Formula; Space group; System; Functional; Average hole effective mass (HSE06, no SOC) [m_0]
Sr₃PbO₄; R3m; carriers: holes; HSE06 without spin-orbit coupling, averaged at 300 K, over all directions; 0.35